Simulation summary

Ir$_2$Ta (space group Cmmm, no. 65) / PET-OMat-S (machine-learned potential) / formation energy per atom -0.65 eV per atom
TiCo2Pt (space group P4/mmm) / HSE06 hybrid DFT (remark: doubtful: it includes the strain energy of another functional's geometry) / formation energy per atom -0.58 eV per atom